First-principles data

## Al(C2H5)3* → Al(C2H5)2* + C2H5* on Al/Ni-terminated NiAl(110)
rev-vdW-DF2 results
stretched Al-C bond length in the TS geometry (bond breaking): 3.17 Å
magnitude of the imaginary frequency at the transition state in the rigid-slab approximation: 55 cm-1
net atomic Bader charges summed over the adsorbate in the transition state: 0.15 e
change in forward activation energy on including zero-point energy: -0.03 eV

## reaction Al(MeCp)(CH3)2* → Al(MeCp)(CH3)* + CH3* on Al/Sc-terminated Al3Sc(111)
rev-vdW-DF2 results
stretched Al-C bond length in the TS geometry (bond breaking): 2.46 Å
magnitude of the imaginary frequency at the transition state in the rigid-slab approximation: 159 cm-1
net atomic Bader charges summed over the adsorbate in the transition state: -1.11 e
change in forward activation energy on including zero-point energy: -0.01 eV

## Al(C2H5)F* dissociation to AlF* + C2H5* on RuAl(100)-Al
rev-vdW-DF2 results
stretched Al-C bond length in the TS geometry (bond breaking): 3.52 Å
magnitude of the imaginary frequency at the transition state in the rigid-slab approximation: 23 cm-1
net atomic Bader charges summed over the adsorbate in the transition state: -1.24 e
change in forward activation energy on including zero-point energy: -0.05 eV

## Al(C2H5)2(CH3)* dissociation to Al(C2H5)2* + CH3* on Al3Ti(110)-Al
rev-vdW-DF2 results
stretched Al-C bond length in the TS geometry (bond breaking): 2.60 Å
magnitude of the imaginary frequency at the transition state in the rigid-slab approximation: 58 cm-1
net atomic Bader charges summed over the adsorbate in the transition state: -1.23 e
change in forward activation energy on including zero-point energy: 0.00 eV